DFT results

MgPtPdAl (F-43m) | r2SCAN meta-GGA | electron-phonon coupling constant λ 0.410 | electrons' mean free path at 300 K 17.14 nm